Simulation summary

We ran HSE06-D3(BJ)//r2SCAN+rVV10 on tris(acetylacetonato)ruthenium adsorbed on a full inhibitor layer of (dimethylamino)trimethylsilane (bound by SiMe3(NMe2) + H* → SiC3H9* + C2H7N; 0.7 per nm²) on methyl-functionalized amorphous SiO2 (model of SiOCH) with 2.8 Si-CH3/nm² and 1.4 OH/nm² (cell footprint 1.45 nm²) (remark: not checked against measurements; crowded by its periodic images; one patch of a glass that a learned potential made; the slab may have a lower form) and found that its E_ads of the molecule (negative = bound) is -1.25 eV.

When the gas-phase dissociative ionization e⁻ + SnCl3(NH2) → SnCl3 + NH2⁺ + 2 e⁻ is calculated with r2SCAN-D4//ωB97X-D3(BJ) (remark: not checked against measurements), the thermodynamic threshold energy at 0 K is 13.85 eV.

When alpha-alumina (RTA, 300 K) is calculated with HSE06 (partly with r2SCAN force constants) + Boltzmann transport (3- and 4-phonon and isotope scattering), the cutoff phonon mean free path for 10% accumulation of κ_lat is 6.1 nm, the cutoff phonon mean free path for 50% accumulation of κ_lat is 51 nm and the cutoff phonon mean free path for 90% accumulation of κ_lat is 630 nm.

When gaseous BMeI (name: iodo(methyl)boron) is calculated with ωB97M-V//ωB97X-D3(BJ) (remark: not checked against measurements), the vertical ionization potential is 7.59 eV, the EA_v is 0.45 eV, the AEA is 1.12 eV and the anion vertical detachment energy is 1.89 eV.